First-principles data

crystal, case, method, remark, net s spin on the atom (in its PAW sphere) [electrons]
amorphous InGaZnO4 (cooled at 270 K/ps), "H atom (neighbours Zn at 1.79 Å (which has 4 O); nearest O at 2.00 and 2.31 Å) with the most spin in its sphere at interstitial H (charge 0; as H on metal; nearest metals Zn at 1.8 Å, Ga at 2.3 Å, Zn at 2.4 Å, Ga at 2.5 Å and Ga at 3.3 Å)", HSE06 on r2SCAN geometries, a learned potential made the glass; the structure isn't a minimum in HSE06; this form is never the stable one in HSE06, 0.277